First-principles data

crystal & theory & computed least direct gap [eV] & computed band gap with spin-orbit coupling [eV] \\
\hline
fluoride garnet In2Li3Na3F12 & HSE06 hybrid DFT & 7.66 & 7.66 \\